Calculated properties

formula & symmetry & functional & E_g^dir − E_g (DD-r2SCANH) [eV] \\
\hline
ThNI & P4/nmm & DD-r2SCANH with spin-orbit coupling & 0.00 \\